Calculated properties

When Cr3Nb3C4 in P-3m1 (at 5 GPa) is calculated with r2SCAN+rVV10 (remark: doubtful), the DOS within ~0.2 eV of EF is 0.858 states/eV per atom. We ran DFT-r2SCAN on Cs2KMn3F9 in R3m and found that its magnetization M is 0.33 Bohr magnetons per atom. We ran DFT-PBE on GaAlNSb in P-6m2 and found that its volume is 21.4 Å3/atom. When wurtzite CdSe in P63mc (+1.2% biaxial strain in the (0001) plane) is calculated with DFT-HSE06, the computed direct band gap is 1.136 eV. Experimentally, unstrained CdSe (P63mc) has a band gap of 1.74 eV (300 K). When a 2D sheet of AlGa5Se6 (both in-plane lattice constants changed by -0.75%) is calculated with HSE06@PBE (remark: doubtful), the electron affinity (EA) is 3.39 eV. When PdRu3Si2 in P-3m1 (P = 3 GPa) is calculated with DFT-PBEsol, the DOS within ~0.2 eV of EF is 0.652 states/eV per atom. We ran DFT-PBEsol on Y2Sc3N5 in C2/m (uniaxial strain ε = -1.6% along [100]) and found that its ΔE vs. the undeformed cell is 3.535 meV atom⁻¹ and its uniaxial stress (tension positive) is -5.493 GPa. We ran GW (G0W0@PBE) on CsCl-type CsI (P = 2 GPa) and found that its computed direct band gap is 5.828 eV. In the lab, CsI (Pm-3m) at ambient pressure shows a band gap of 6.2 eV.